Computed values

- clean Co(0001), surface Co atom (bonded to 9 Co, and to C of the adsorbate; 0.4 Å above the adsorbate-free surface's top heavy atom) beside intact adsorbed 1,3-dimethylimidazol-2-ylidene, coverage 1.19 per nm²: r²SCAN ΔSCF on r²SCAN+rVV10 geometries (remark: its lab check passed, but had no case like this; about the mean of a spin-split line) core-level Co 2p3/2 binding-energy shift (relative to the substrate's own line) -0.01 eV, initial-state part of the Co 2p3/2 shift (relative to the substrate's own line) -0.16 eV, final-state (screening) part of the Co 2p3/2 shift (relative to the substrate's own line) 0.15 eV
- TaN(100) (cubic, clean, distorted), Co atom (bonded to 5 C; one of 2 alike) of intact adsorbed dicobalt hexacarbonyl tert-butylacetylene, coverage 0.65 per nm²: PBEsol ΔSCF on r²SCAN+rVV10 geometries (remark: not checked against measurements; the thin slab distorts; the surface is metastable, as it has a lower form; a lower magnetic state wasn't used; partly dissociated, with a bond stretched by over 18%; the slab is probably too thin, so it may be 0.4 eV off; less sure for a transition metal in a compound) core-level Co 2p3/2 binding-energy shift (relative to Co bonded to 5 C and Co in gaseous CCTBA, after adding the adsorbate-free surface's work function) -3.49 eV